{"compound": "Li2OsCl6", "space_group": "R-3", "method": "DFT (LDA)", "density of states within about 0.4 eV of the Fermi level [states/eV per atom]": 0.511, "spin polarisation near the Fermi level [%]": -58.83, "largest spin moment on one atom [μB]": 1.374}
{"compound": "V5IrGa2", "space_group": "I4/mmm", "method": "DFT-PBEsol", "density of states within about 0.4 eV of the Fermi level [states/eV per atom]": 1.231}
{"compound": "monoclinic AuPd8Sr3", "space_group": "C2/m, no. 12", "system": "neutral Vac(Sr) defect (20-fold site), cell size N_atoms = 36", "method": "DFT-HSE06", "density of states within about 0.4 eV of the Fermi level [states/eV per atom]": 0.455}
{"compound": "NiAs-type TiSe", "space_group": "P63/mmc", "system": "Ga substituting for Ti, 1 in 18", "method": "r2SCAN+SOC", "density of states within about 0.4 eV of the Fermi level [states/eV per atom]": 0.741}
{"compound": "AlB3PAs3", "space_group": "Pm", "system": "neutral P-on-Al antisite, 32-atom cell", "method": "DFT-PBEsol", "density of states within about 0.4 eV of the Fermi level [states/eV per atom]": 0.121}
{"compound": "cubic Mg2Ca6O", "space_group": "Fm-3m, no. 225", "system": "P(O) defect, 1/4 substitution", "method": "DFT-PBEsol", "density of states within about 0.4 eV of the Fermi level [states/eV per atom]": 0.849}
{"compound": "rhombohedral Cu3Co3Te8", "space_group": "R-3m, no. 166", "method": "DFT (LDA)", "density of states within about 0.4 eV of the Fermi level [states/eV per atom]": 0.598}
{"compound": "Hf2Ti3Ge4", "space_group": "P21/c", "method": "optB88-vdW", "density of states within about 0.4 eV of the Fermi level [states/eV per atom]": 0.623}
{"compound": "Ti4NbC3N2", "space_group": "R-3m", "method": "DFT-r2SCAN", "density of states within about 0.4 eV of the Fermi level [states/eV per atom]": 0.297}
{"compound": "PtInF6", "space_group": "P-1", "method": "DFT-HSE06", "remark": "doubtful: the average over energy may be far from the value at the Fermi level itself, and can even change the other way", "density of states within about 0.4 eV of the Fermi level [states/eV per atom]": 0.319}
{"compound": "orthorhombic Nb2CN", "space_group": "Cmc2_1, no. 36", "system": "As(N) defect, 1/8 substitution", "method": "DFT-r2SCAN", "density of states within about 0.4 eV of the Fermi level [states/eV per atom]": 0.519}
{"compound": "AgIn2", "space_group": "Fm-3m", "system": "neutral N interstitial, 24-atom cell", "method": "r2SCAN+SOC", "density of states within about 0.4 eV of the Fermi level [states/eV per atom]": 0.357}